First-principles data

When the gas-phase dissociative ionization e⁻ + SiMeBr2 → SiMeBr⁺ + Br + 2 e⁻ is calculated with B2GP-PLYP-D3(BJ)//ωB97X-D3(BJ) (remark: not checked against measurements), the thermochemical threshold energy at 0 K is 11.05 eV. When the gas-phase dissociative electron attachment e⁻ + tBu-dad → (CH3)2CNCHCHNC(CH3)3 + CH3⁻ (parent molecule: 1,4-di-tert-butyl-1,4-diazabutadiene) is calculated with r²SCAN-D4//ωB97X-D3(BJ) (remark: not checked against measurements), the thermochemical threshold energy at 0 K is 2.47 eV. We ran r²SCAN+rVV10 on an inhibitor layer of bis(dimethylamino)dimethylsilane (bound by SiMe2(NMe2)2 → SiC4H12N* + C2H6N*) on clean W(110) (1.48 nm² cell, 0.7 molecules per nm²) and found that its mean length of the Si-W bonds to the surface is 2.68 Å, its mean length of the N-W bonds to the surface is 2.27 Å, its mean Bader charge of a molecule's largest adsorbed fragment is -0.34 e and its change in the cell's dipole moment from the uninhibited surface (positive if its positive end points outward) is 1.05 e Å. When Pd3SrO4 (No. 223) (r2SCAN structure) is calculated with r²SCAN (remark: it has a gap, or nearly one, in some functional, so may be no metal), the mean Fermi velocity is 2.08 ×10⁵ m/s. We ran harmonic transition-state theory on r²SCAN+rVV10//rev-vdW-DF2 on HI_ads + O_ads -> OH_ads + I_ads on RhAl(110) (mixed Al/Rh-terminated) (remark: the same calculation in rev-vdW-DF2 missed its lab check on barriers) and found that its log10 of the forward rate constant in s⁻¹ (200 °C, per site at unit coverages) is 13.0, its log10 of the forward rate constant in s⁻¹ (300 °C, per site at unit coverages) is 13.0, its log10 of the forward rate constant in s⁻¹ (400 °C, per site at unit coverages) is 13.0 and its log10 of the backward rate constant in s⁻¹ (300 °C, per site at unit coverages) is 0.3. When an O atom (bonded to 1 In and 3 Zn; to 2 In and 2 Zn without the defect; 2.95 Å from the defect) at interstitial H (charge -1; as H on metal; nearest metals Zn at 1.7 Å, Zn at 1.8 Å, Ga at 3.3 Å, In at 3.5 Å and In at 3.6 Å) in amorphous InGaZnO4 of low density (5.24 g/cm³) is calculated with HSE06 on r²SCAN geometries (remark: such values missed their lab check; a learned potential made the glass; usually not the lowest form at this charge; includes a lasting rearrangement of the glass), the quadrupole coupling C_Q of ¹⁷O is 3.30 MHz. When a free-standing (010) film of 6 cation layers cut from antipolar orthorhombic (Pbca) Hf0.5Zr0.5O2 (indexed on a 10.0 × 5.2 × 5.1 Å cell, Hf and Zr in alternate planes, at +3% biaxial strain, bare) is calculated with r²SCAN+rVV10 (remark: this method missed its lab check; it may have no barrier to the lower form; only metastable), the change from the bulk in the spacing between cation layers 1 and 2 (counted from the face with the higher vacuum level) is -3.5 %, the change from the bulk in the spacing between cation layers 2 and 3 (counted from the face with the higher vacuum level) is 0.6 %, the change from the bulk in the spacing between cation layers 3 and 4 (counted from the face with the higher vacuum level) is -0.1 %, the change from the bulk in the spacing between cation layers 4 and 5 (counted from the face with the higher vacuum level) is 3.1 % and the change from the bulk in the spacing between cation layers 5 and 6 (counted from the face with the higher vacuum level) is -1.5 %. When HF-induced splitting of Ge(GeH3)2(OH)-SiH3 (SiGe model cluster) at its Ge–Si bond under aqueous conditions (3 further explicit waters, etchant at 1 mol/L, direct path with no adduct) is calculated with LC-ωPBE-D3(BJ)/SMD//B3LYP-D4 (remark: this method missed its lab check; ωB97M-V's barriers for Ge and SiGe are far above those from measured etch rates), the Gibbs energy barrier at 25 °C (largest rise from the reactants or any minimum reached first) is 163.9 kJ/mol and the log10 of the Eyring rate per bond in s⁻¹ (25 °C, 1 mol/L of etchant) is -15.9. We ran ωB97X-D3(BJ) on gaseous NiPr⁻ (doublet, anion of: isopropylnitrene) and found that its shortest C-H bond length is 1.095 Å, its longest C-H bond length is 1.138 Å, its C-C bond length is 1.544 Å and its C-N bond length is 1.406 Å. When a Zn atom (bonded to 3 O and 1 H; to 4 O without the defect; 1.71 Å from the defect) at an O vacancy holding two H (charge 0; as two H on metals; the missing O was bonded to 2 Ga and 1 Zn; nearest metals Ga at 1.7 Å, Zn at 2.0 Å, Ga at 2.0 Å, Ga at 3.1 Å and In at 3.4 Å) in amorphous In-Ga-Zn oxide (In:Ga:Zn = 1:3:2) is calculated with HSE06 on r²SCAN geometries (remark: such values missed their lab check; a learned potential made the glass), the quadrupole coupling C_Q of ⁶⁷Zn is 20.8 MHz. We ran r²SCAN + transition-state theory with a kT/h prefactor on an O vacancy near the interface of amorphous HfO2 on amorphous InGaZn4O7 (0.2 Å into the amorphous HfO2 from interface 1, total charge 0, reaction: the O vacancy + H2 → 2 H on its cations) (remark: one path at one site in one model; more than one step, with one saddle converged; not checked against measurements) and found that its log10 of the zero-point-corrected forward rate per second (at 125 °C) is 8.0, its log10 of the zero-point-corrected forward rate per second (at 400 °C) is 10.2, its log10 of the zero-point-corrected reverse rate per second (at 125 °C) is -12.1 and its log10 of the zero-point-corrected reverse rate per second (at 400 °C) is -1.7. We ran scalar-relativistic MP2 on an isolated system of one neutral rubidium atom and one neutral technetium atom (lowest electronic state found, relative to the separate atoms) (remark: not checked against measurements) and found that its interaction energy (1 Å apart) is 194.4 eV, its interaction energy (1.1 Å apart) is 124.1 eV, its interaction energy (1.2 Å apart) is 79.92 eV, its interaction energy (1.3 Å apart) is 52.17 eV, its interaction energy (1.4 Å apart) is 34.36 eV and its interaction energy (1.5 Å apart) is 22.42 eV. When Ag on Si's site in CoSi2 (Fm-3m) is calculated with optB86b-vdW on r²SCAN geometries (remark: not checked against measurements), the solution energy (against bulk Ag and bulk Si) is 2.47 eV. When the gas-phase dissociation Se(SiMe3) → Se + SiMe3 is calculated with ωB97M-V//ωB97X-D3(BJ) (remark: not checked against measurements), the bond dissociation energy at 0 K is 3.51 eV. When the gas-phase DI process e⁻ + AuCl(N2) → 2e⁻ + AuCl⁺ + N2 is calculated with CCSD(T)//ωB97X-D3(BJ) (remark: not checked against measurements), the thermochemical threshold energy at 0 K is 11.57 eV. We ran transition-state theory with Eckart tunneling on r²SCAN-D4//ωB97X-D3(BJ) on the gas-phase protolysis Ir(EtCp)(cod) + N2H4 → Ir(NH2NH)(cod) + EtCpH (EtCpH: 1-ethylcyclopentadiene, cod: 1,5-cyclooctadiene) (remark: the same calculation in ωB97M-V missed its lab check on rates) and found that its log10 of the rate constant in cm³ molecule⁻¹ s⁻¹ (100 °C, high-pressure limit) is -27.2, its log10 of the rate constant in cm³ molecule⁻¹ s⁻¹ (200 °C, high-pressure limit) is -24.6, its log10 of the rate constant in cm³ molecule⁻¹ s⁻¹ (300 °C, high-pressure limit) is -22.8 and its log10 of the rate constant in cm³ molecule⁻¹ s⁻¹ (400 °C, high-pressure limit) is -21.6.